r2SCAN+rVV10 predicts that Sc2S3-type Yb2Se3 has a reflectance at the dip minimum of 9 %.